First-principles data

ωB97M-V//ωB97X-D3(BJ) gives the gas-phase ion-pair formation e⁻ + (SiF3)2O → SiF3O⁻ + SiF3⁺ + e⁻ (parent molecule: hexafluorodisiloxane) (remark: not checked against measurements) a minimum energy thermochemically required for the reaction at 0 K of 11.04 eV.